formula & case & functional & remark & result \\
\hline
bare Cu(111) & reaction Ir(MeCp)(chd) → Ir(chd)* + MeCp* (Ir(MeCp)(chd) = (1,3-cyclohexadiene)(methylcyclopentadienyl)iridium) at a full inhibitor layer of aniline (bound by aniline → C6H6N* + ½ H2; 5.4 per nm²), less one molecule per cell,, 1.48 nm² cell & r2SCAN+rVV10 & not checked against measurements; a surface atom is drawn up, over an unknown barrier; from a constrained structure, not a true saddle; the inhibitors move aside, over an unknown barrier & ΔE‡ relative to the separated reactants 2.64 eV; activation energy from the adsorbed state 3.27 eV; transition-state energy difference between the inhibited and uninhibited surfaces (inhibited − uninhibited, each at its best site) 2.67 eV \\
bare Ru(0001) surface & reaction HfCp(NMe2)3 → C11H22HfN3* + H* (by C-H scission; HfCp(NMe2)3 = (cyclopentadienyl)tris(dimethylamido)hafnium) at a full inhibitor layer of 1-octanethiol (bound by OctSH → C8H17S* + ½ H2; 5.7 per nm²), 1.57 nm² cell & r2SCAN+rVV10 & not checked against measurements; from a constrained structure, not a true saddle; the inhibitors move aside, over an unknown barrier & ΔE‡ relative to the separated reactants 6.95 eV; activation energy from the adsorbed state 7.48 eV; transition-state energy difference between the inhibited and uninhibited surfaces (inhibited − uninhibited, each at its best site) 10.00 eV \\
bare W(110) & reaction C4H4N* + H2 → pyrrole + H* at a full inhibitor layer of pyrrole (bound by pyrrole → C4H4N* + ½ H2; 4.7 per nm²), 1.48 nm² cell & rev-vdW-DF2//r2SCAN+rVV10 & r2SCAN+rVV10 missed its lab check on layers' densities and losses; a barrierless path may exist; a lower path may exist; the saddle may be that of another motion & activation energy from the adsorbed state 1.00 eV; ΔE‡ relative to the separated reactants 0.86 eV \\
bare tetragonal W$_2$N(001), β-Mo$_2$N-type & tetrakis(dimethylamido)hafnium adsorbed, 1.46 nm² cell & r2SCAN+rVV10 & not checked against measurements; the slab has a lower form & molecular adsorption energy, E(surface + molecule) − E(surface) − E(molecule) -4.87 eV \\
Si-OH/Ge-H-terminated Si$_{0.5}$Ge$_{0.5}$(100), every dimer having OH on its Si and H on its Ge, on alternate sides of the row & reaction Ge-H* + MoCl5 → Ge-MoCl4* + HCl, 1.22 nm² cell, gas at 10 Pa & transition-state theory on r2SCAN+rVV10 & this method missed its lab check on sticking probabilities; a higher saddle may lie on the way; an unconfirmed saddle; one random arrangement of the alloy; with estimated vibrations & log10(r$_{net}$ / s⁻¹) per site at 150 °C, competing reactions neglected 3.4; log10(r$_{net}$ / s⁻¹) per site at 250 °C, competing reactions neglected 4.1; log10(r$_{net}$ / s⁻¹) per site at 350 °C, competing reactions neglected 4.1; log10(r$_{net}$ / s⁻¹) per site at 450 °C, competing reactions neglected 4.0 \\
(OH + H)/Si(100)-(2×1) (1 OH and 1 H per dimer, all OH on the same side of the row) & reaction O-H* + Ru(dmbd)(CO)3 → O-Ru(CO)3(dmbd·H)* (Ru(dmbd)(CO)3 = tricarbonyl(2,3-dimethylbutadiene)ruthenium), 1.18 nm² cell & HSE06-D3(BJ)//r2SCAN+rVV10 & r2SCAN+rVV10 missed its lab check on barriers; the saddle may be that of another motion & activation energy from the adsorbed state 1.36 eV; ΔE‡ relative to the separated reactants 0.63 eV \\
amorphous Al$_2$O$_3$ surface bearing 7.2 OH groups per nm² & reaction Mo(CO)6 → Mo(CO)5* + CO at a full inhibitor layer of octylphosphonic acid (bound by OctPO3H2 → OctPO3H2*; 4.5 per nm²), less one molecule per cell,, 1.11 nm² cell & r2SCAN+rVV10 & not checked against measurements; a higher saddle may lie on the way; an unconfirmed saddle; one patch of a glass that a learned potential made; the reference layer relaxed to a lower form; the slab has a lower form & ΔE‡ relative to the separated reactants 1.80 eV; activation energy from the adsorbed state 2.41 eV \\
dried amorphous SiO$_2$ with 1.4 × 10¹⁴ free OH/cm² and strained, exposed surface Si & HfCl4 adsorbed on a full inhibitor layer of (dimethylamino)trimethylsilane (bound by SiMe3(NMe2) → SiC3H9* + C2H6N*; 0.7 per nm²), 1.45 nm² cell & rev-vdW-DF2//r2SCAN+rVV10 & not checked against measurements; one patch of a glass that a learned potential made; the slab has a lower form & molecular adsorption energy, E(surface + molecule) − E(surface) − E(molecule) -0.78 eV \\
amorphous HfO$_2$ surface bearing 6.7 OH groups per nm² & reaction O-H* + Hf(OiPr)4 → O-Hf(OiPr)3* + iPrOH (Hf(OiPr)4 = tetraisopropoxohafnium), 2.39 nm² cell & rev-vdW-DF2//r2SCAN+rVV10 & not checked against measurements; one patch of a glass that a learned potential made & energy change of reaction from isolated reactants to adsorbed products -2.24 eV; reaction energy to the fully separated products, referenced to the separated reactants -1.50 eV; annealed-surface reaction energy, separated reactants to separated products -1.64 eV; energy required to desorb the gaseous product 0.74 eV \\
β-Si3N4(0001) with 6.0 Cl and 6.0 NH per nm² & reaction Cl* + HfCp(NMe2)3 → NMe2* + Hf(C5H5)Cl(NMe2)2 (HfCp(NMe2)3 = (cyclopentadienyl)tris(dimethylamido)hafnium), 1.50 nm² cell & rev-vdW-DF2//r2SCAN+rVV10 & r2SCAN+rVV10 missed its lab check on barriers & activation energy from the adsorbed state 2.68 eV; ΔE‡ relative to the separated reactants 2.15 eV \\
bare NiSi(010) slab cut from the Pnma cell with b as its shortest edge & reaction [C6H5N]H* + Hf(NMe2)4 → [C6H5N]Hf(NMe2)3* + HNMe2 (Hf(NMe2)4 = tetrakis(dimethylamido)hafnium) at a full inhibitor layer of aniline (bound by aniline → C6H6N* + H*; 2.7 per nm²), 1.13 nm² cell, gas at 10 Pa & transition-state theory on optB88-vdW//r2SCAN+rVV10 & not checked against measurements; an unconfirmed saddle; other bonds change too; the slab has a lower form; with estimated vibrations & log10(r$_{net}$ / s⁻¹) per site at 150 °C, competing reactions neglected -8.5; log10(r$_{net}$ / s⁻¹) per site at 250 °C, competing reactions neglected -8.2; log10(r$_{net}$ / s⁻¹) per site at 350 °C, competing reactions neglected -8.0 \\
Cu2O(100) with 5.6 bridging OH per nm² (a model of copper's native oxide), carrying the product of O-H* + Ru(dmpd)2 → O-Ru(dmpd)* + Hdmpd & reaction Ru(dmpd)* + H2 → RuH* + Hdmpd, 1.43 nm² cell, gas at 10 Pa & transition-state theory on HSE06-D3(BJ)//r2SCAN+rVV10 & not checked against measurements; the precursor's own reaction is doubtful; the reference surface relaxed to a lower form & E$_a$ for desorption of the gaseous product (Arrhenius, 250 °C) 2.37 eV; lg(k$_{des}$/s⁻¹) for gaseous product desorption, T = 250 °C -2.2 \\
clean (100) surface of TiN & reaction [C2H5S2]* + Ru(tmm)(CO)3 → [C2H5S2]Ru(tmm)(CO)2* + CO (Ru(tmm)(CO)3 = tricarbonyl(trimethylenemethane)ruthenium) at a full inhibitor layer of 1,2-ethanedithiol (bound by ethanedithiol → C2H5S2* + ½ H2; 3.4 per nm²), less one molecule per cell,, 1.78 nm² cell, gas at 10 Pa & transition-state theory on optB88-vdW//r2SCAN+rVV10 & not checked against measurements; a higher saddle may lie on the way; an unconfirmed saddle; other bonds change too; the reference layer relaxed to a lower form; with estimated vibrations & log10(r$_{net}$ / s⁻¹) per site at 150 °C, competing reactions neglected -10.0; log10(r$_{net}$ / s⁻¹) per site at 250 °C, competing reactions neglected -8.6; log10(r$_{net}$ / s⁻¹) per site at 350 °C, competing reactions neglected -7.6 \\
clean (110) surface of molybdenum in comparison with amorphous Ta$_2$O$_5$ bearing 4.7 OH per square nanometer & initial uptake of dicarbonyl(methylcyclopentadienyl)(nitrosyl)molybdenum with no inhibitor, precursor at 10 Pa & transition-state theory on optB88-vdW//r2SCAN+rVV10 (no better than guessing on published processes) & r2SCAN+rVV10 missed its lab check on sticking probabilities; first steps on ideal surfaces, not a film's selectivity; one patch of a glass that a learned potential made; the slab has a lower form; this approach missed its lab check on selectivity; uptake on Mo(110) may be too high; uptake on Ta2O5 may be too high & log10[uptake rate on Mo(110) / uptake rate on Ta$_2$O$_5$] at 250 °C 2.8; log10[uptake rate on Mo(110) / uptake rate on Ta$_2$O$_5$] at 350 °C 3.2 \\
wz-CoO(0001) with 5.7 bridging OH nm⁻², as a model of the native oxide on cobalt & tetrakis(dimethylamido)hafnium adsorbed on a full inhibitor layer of bis(dimethylamino)dimethylsilane (bound by SiMe2(NMe2)2 + H* → SiC4H12N* + C2H7N; 2.8 per nm²), less one molecule per cell,, 1.40 nm² cell, gas at 10 Pa & transition-state theory on rev-vdW-DF2//r2SCAN+rVV10 & not checked against measurements; this method nearly closes the oxide's gap; with estimated vibrations & log₁₀ of the equilibrium fractional surface coverage of the undissociated molecule at 250 °C, reactions excluded -9.3 \\
H/Co(0001) (θ = 1 ML, fcc hollows) & reaction MoO2Cl2 → MoOCl2* + O*, 0.84 nm² cell, gas at 10 Pa & transition-state theory on rev-vdW-DF2//r2SCAN+rVV10 & this method missed its lab check on sticking probabilities; another reaction may be faster; from a constrained structure, not a true saddle; its electronic state is in doubt; the product can fall back, so it assumes a further step that takes 1 s; with estimated vibrations & log10(r$_{net}$ / s⁻¹) per site at 150 °C, competing reactions neglected -39.2; log10(r$_{net}$ / s⁻¹) per site at 250 °C, competing reactions neglected -34.1; log10(r$_{net}$ / s⁻¹) per site at 350 °C, competing reactions neglected -30.6; log10(r$_{net}$ / s⁻¹) per site at 450 °C, competing reactions neglected -28.0 \\
amorphous Ta$_2$O$_5$ surface bearing 4.7 OH groups per nm² & H2O adsorbed on a full inhibitor layer of ethanol (bound by EtOH + OH* → C2H5O* + H2O; 4.7 per nm²), 1.27 nm² cell & HSE06-D3(BJ)//r2SCAN+rVV10 & r2SCAN+rVV10 missed its lab check on layers' densities and losses; one patch of a glass that a learned potential made; the slab has a lower form & molecular adsorption energy, E(surface + molecule) − E(surface) − E(molecule) -0.55 eV \\
amorphous MoO3 with 4.1 OH per nm² (a model of molybdenum's native oxide), carrying the product of O-H* + Ru(tmm)(CO)3 → O-Ru(CO)3(tmm·H)* & reaction Ru(CO)3(tmm·H)* + H2 → RuH(CO)3* + tmm·H2, 1.46 nm² cell, gas at 10 Pa & transition-state theory on rev-vdW-DF2//r2SCAN+rVV10 & not checked against measurements; one patch of a glass that a learned potential made & log10(r$_{net}$ / s⁻¹) per site at 150 °C, competing reactions neglected -11.6; log10(r$_{net}$ / s⁻¹) per site at 250 °C, competing reactions neglected -8.9; log10(r$_{net}$ / s⁻¹) per site at 350 °C, competing reactions neglected -7.0; log10(r$_{net}$ / s⁻¹) per site at 450 °C, competing reactions neglected -5.6 \\
disordered RuO2 layer on Ru(0001), with 3.8 OH per nm² (a model of ruthenium's native oxide), carrying the product of WF6 → WF5* + F* (with further changes of bonds) & reaction WF5* + H2 → WHF4* + HF, 1.57 nm² cell, gas at 10 Pa & transition-state theory on optB88-vdW//r2SCAN+rVV10 & not checked against measurements; its electronic state is in doubt; one patch of a glass that a learned potential made; the precursor's own reaction is doubtful & Arrhenius activation energy of the reaction from the adsorbed state at 250 °C 1.56 eV; log10 of the rate constant from the adsorbed state in s⁻¹ at 250 °C -4.2; log10 k$_r$ (reverse reaction, k$_r$ in s⁻¹) at 250 °C 10.5; log10 of the probability of reaction per gas-surface collision at 250 °C -17.2 \\
bare Mo(110) surface & reaction [C6H5N]H* + Ta(NtBu)(NMe2)3 → [C6H5N]Ta(NtBu)(NMe2)2* + HNMe2 (Ta(NtBu)(NMe2)3 = (tert-butylimido)tris(dimethylamido)tantalum) at a full inhibitor layer of aniline (bound by aniline → C6H6N* + ½ H2; 2.6 per nm²), 1.54 nm² cell & r2SCAN+rVV10 & - & Bader charge on the reacting H atom in the transition state 0.46 e; Bader charge on the reacting Ta atom in the transition state 2.51 e \\
amorphous WO3 with 4.1 OH per nm² (a model of tungsten's native oxide) & bis(ethylcyclopentadienyl)ruthenium adsorbed on a full inhibitor layer of 3-hexyne (bound by hexyne + H* → C6H11*; 2.7 per nm²), 1.46 nm² cell & transition-state theory on r2SCAN+rVV10 & not checked against measurements; one patch of a glass that a learned potential made; with estimated vibrations & log10 of the desorption prefactor of the molecularly adsorbed species in s⁻¹ at 250 °C 18.2 \\
bare CoSi2(111), ending in a Si-Co-Si trilayer & reaction Hf(NMe2)4 → Hf(NMe2)3* + NMe2* (Hf(NMe2)4 = tetrakis(dimethylamido)hafnium) at a full inhibitor layer of butanethiol (bound by BuSH → C4H9S* + H*; 3.6 per nm²), less one molecule per cell,, 1.10 nm² cell, gas at 10 Pa & transition-state theory on r2SCAN+rVV10 & not checked against measurements; an unconfirmed saddle; the product can fall back, so it assumes a further step that takes 1 s; with estimated vibrations & log10(r$_{net}$ / s⁻¹) per site at 150 °C, competing reactions neglected -24.2; log10(r$_{net}$ / s⁻¹) per site at 250 °C, competing reactions neglected -23.6; log10(r$_{net}$ / s⁻¹) per site at 350 °C, competing reactions neglected -23.2 \\